{"formula": "tetragonal Ag-Ni-Al compound Ag2NiAl3", "sg": "P4/mmm", "case": "fixed Rh2NiAl3 cell", "xc": "r²SCAN", "DOS within ~0.2 eV of EF [states/eV per atom]": 0.166, "directionally averaged bare plasma frequency [eV]": 6.759, "in-plane Drude plasma frequency [eV]": 7.021, "intraband plasma energy for polarisation parallel to the c axis [eV]": 6.202, "direction-averaged ρλ [10⁻¹⁶ Ω m²]": 12.91, "ρλ perpendicular to the c-axis [10⁻¹⁶ Ω m²]": 12.10}
{"formula": "orthorhombic manganese tin sulfide Mn2SnS4", "sg": "Cmmm", "xc": "LDA", "DOS within ~0.2 eV of EF [states/eV per atom]": 0.153, "maximum spin magnetic moment on a single atom [Bohr magnetons]": 4.334}
{"formula": "YMgLaAg", "sg": "F-43m", "xc": "N12-SX", "DOS within ~0.2 eV of EF [states/eV per atom]": 0.867, "Fermi velocity averaged over the Fermi surface [10⁵ m/s]": 3.748}
{"formula": "trigonal hafnium tantalum nitride HfTaN2", "sg": "P-3m1", "xc": "LDA", "DOS within ~0.2 eV of EF [states/eV per atom]": 0.398, "Fermi velocity averaged over the Fermi surface [10⁵ m/s]": 4.996}
{"formula": "Pd3PtPb4", "sg": "Pm", "xc": "PBEsol", "DOS within ~0.2 eV of EF [states/eV per atom]": 0.364}
{"formula": "orthorhombic Ti-Pd-Ag compound Ti4PdAg", "sg": "Cmmm", "xc": "HSE06", "DOS within ~0.2 eV of EF [states/eV per atom]": 0.412}
{"formula": "hexagonal zirconium ruthenium silicide ZrRu3Si2", "sg": "P6/mmm", "xc": "AM05", "DOS within ~0.2 eV of EF [states/eV per atom]": 0.780}
{"formula": "2H-tantalum diselenide", "case": "under uniaxial strain of -1.6% in the [1-100] direction", "xc": "SCAN", "DOS within ~0.2 eV of EF [states/eV per atom]": 0.775}
{"formula": "cubic Ta-Ni-Co compound TaNiCo4", "sg": "F-43m", "xc": "PBEsol", "DOS within ~0.2 eV of EF [states/eV per atom]": 1.720, "DOS spin polarization near EF [%]": -66.03, "maximum spin magnetic moment on a single atom [Bohr magnetons]": 0.966}
{"formula": "tetragonal gold zinc tin telluride Au2ZnSnTe4", "sg": "I-42m", "xc": "PBEsol+D3(BJ)", "DOS within ~0.2 eV of EF [states/eV per atom]": 0.203}
{"formula": "tetragonal hafnium nickel silicide Hf4NiSi", "sg": "I422", "xc": "MS-PBEl", "DOS within ~0.2 eV of EF [states/eV per atom]": 1.099}
{"formula": "MnP-type platinum monogermanide", "case": "+0.75% (100) biaxial strain", "xc": "vdW-DF2", "DOS within ~0.2 eV of EF [states/eV per atom]": 0.382, "ΔE vs. the undeformed cell [meV/atom]": 0.757, "average in-plane normal stress (+ tensile, − compressive) [GPa]": 0.640}
{"formula": "tetragonal Zn-Sc-Hf compound ZnSc2Hf", "sg": "P4/mmm", "case": "fixed MgSc2Hf cell", "xc": "PBEsol", "DOS within ~0.2 eV of EF [states/eV per atom]": 1.178, "Fermi velocity averaged over the Fermi surface [10⁵ m/s]": 2.156, "directionally averaged bare plasma frequency [eV]": 2.967, "in-plane Drude plasma frequency [eV]": 3.304, "intraband plasma energy for polarisation parallel to the c axis [eV]": 2.142, "direction-averaged ρλ [10⁻¹⁶ Ω m²]": 15.87}
{"formula": "cubic Y-Pt-In compound YPt2In", "sg": "Fm-3m", "xc": "mBEEF", "DOS within ~0.2 eV of EF [states/eV per atom]": 0.418, "Fermi velocity averaged over the Fermi surface [10⁵ m/s]": 8.781}
{"formula": "C54 titanium digermanide", "sg": "Fddd", "case": "-1% (100) biaxial strain", "xc": "HSE06", "DOS within ~0.2 eV of EF [states/eV per atom]": 0.261, "ΔE vs. the undeformed cell [meV/atom]": 3.127, "average in-plane normal stress (+ tensile, − compressive) [GPa]": -3.416}
{"formula": "tetragonal zirconium selenide ZrSe", "sg": "P4/nmm", "case": "fixed ZrS cell", "xc": "r2SCAN-L", "DOS within ~0.2 eV of EF [states/eV per atom]": 0.670, "Fermi velocity averaged over the Fermi surface [10⁵ m/s]": 3.765}
{"formula": "orthorhombic Hf-Pd compound HfPd", "sg": "Pmma", "xc": "HSE06", "DOS within ~0.2 eV of EF [states/eV per atom]": 0.434, "Fermi velocity averaged over the Fermi surface [10⁵ m/s]": 5.282}
{"formula": "TaNi5", "sg": "Cmmm", "case": "-2.25% biaxial strain in the (001) plane", "xc": "PBEsol", "DOS within ~0.2 eV of EF [states/eV per atom]": 0.788, "ΔE vs. the undeformed cell [meV/atom]": 12.22, "average in-plane normal stress (+ tensile, − compressive) [GPa]": -7.783}
{"formula": "orthorhombic ZnSbTe", "sg": "Pmn2_1", "xc": "PBEsol", "DOS within ~0.2 eV of EF [states/eV per atom]": 0.387, "Voigt–Reuss–Hill shear modulus [GPa]": 16.31, "E_Hill [GPa]": 44.33, "directionally averaged bare plasma frequency [eV]": 4.407, "direction-averaged ρλ [10⁻¹⁶ Ω m²]": 18.52, "ν (Hill average)": 0.359}
{"formula": "cubic Ti-Cu-Zn-In compound TiCuZnIn", "sg": "F-43m", "xc": "HSE06", "remark": "doubtful: the average over energy may be far from the value at the Fermi level itself, and can even change the other way", "DOS within ~0.2 eV of EF [states/eV per atom]": 0.433}
{"formula": "trigonal titanium tantalum niobium carbide TiTaNb2C2", "sg": "P3m1", "xc": "r²SCAN", "DOS within ~0.2 eV of EF [states/eV per atom]": 0.609, "directionally averaged bare plasma frequency [eV]": 3.390, "intraband plasma energy for polarisation parallel to the c axis [eV]": 3.409, "direction-averaged ρλ [10⁻¹⁶ Ω m²]": 13.61, "ρλ perpendicular to the c-axis [10⁻¹⁶ Ω m²]": 13.72, "out-of-plane (c-axis) ρλ product [10⁻¹⁶ Ω m²]": 13.40}
{"formula": "rhombohedral Ba-Ni-Ga compound BaNiGa2", "sg": "R-3m", "case": "fixed BaIrGa2 cell", "xc": "HSE06", "DOS within ~0.2 eV of EF [states/eV per atom]": 0.668, "Fermi velocity averaged over the Fermi surface [10⁵ m/s]": 4.744}
{"formula": "CMo2", "sg": "P-3m1", "xc": "mBEEF", "DOS within ~0.2 eV of EF [states/eV per atom]": 0.458, "Fermi velocity averaged over the Fermi surface [10⁵ m/s]": 6.546}
{"formula": "monoclinic Al-Cu compound Al2Cu", "sg": "C2/c", "xc": "HSE06", "DOS within ~0.2 eV of EF [states/eV per atom]": 0.279}
{"formula": "orthorhombic Ti-W-Au compound Ti2WAu", "sg": "Ama2", "xc": "HSE06", "remark": "doubtful: the average over energy may be far from the value at the Fermi level itself, and can even change the other way", "DOS within ~0.2 eV of EF [states/eV per atom]": 0.456}
{"formula": "tetragonal Nb-Pt-Pd compound Nb2PtPd", "sg": "I4/mmm", "xc": "HSE06", "DOS within ~0.2 eV of EF [states/eV per atom]": 0.563, "Fermi velocity averaged over the Fermi surface [10⁵ m/s]": 6.259}
{"formula": "tetragonal Ta-Ni-Sn compound TaNi6Sn", "sg": "P4/mmm", "case": "fixed TaPt6Sn cell", "xc": "WC", "DOS within ~0.2 eV of EF [states/eV per atom]": 0.725}
{"formula": "tetragonal W-Mo-Pt compound WMoPt2", "sg": "P4/mmm", "xc": "SCAN", "DOS within ~0.2 eV of EF [states/eV per atom]": 0.694, "Fermi velocity averaged over the Fermi surface [10⁵ m/s]": 4.766}
{"formula": "monoclinic zirconium hafnium tantalum nitride ZrHf2TaN4", "sg": "P2/m", "xc": "OFR2", "DOS within ~0.2 eV of EF [states/eV per atom]": 0.353}
{"formula": "ScSe", "sg": "P63/mmc", "xc": "OFR2", "DOS within ~0.2 eV of EF [states/eV per atom]": 0.618, "Fermi velocity averaged over the Fermi surface [10⁵ m/s]": 3.913}
{"formula": "orthorhombic ruthenium carbide Ru2C", "sg": "Pnnm", "xc": "r²SCAN", "DOS within ~0.2 eV of EF [states/eV per atom]": 0.965}
{"formula": "Li3IrO4", "sg": "Cmmm", "xc": "PBEsol", "remark": "not the ground state", "DOS within ~0.2 eV of EF [states/eV per atom]": 0.217, "Voigt–Reuss–Hill shear modulus [GPa]": 51.55, "E_Hill [GPa]": 131.7, "maximum spin magnetic moment on a single atom [Bohr magnetons]": 0.792, "ν (Hill average)": 0.277, "vL (polycrystal) [km/s]": 5.101}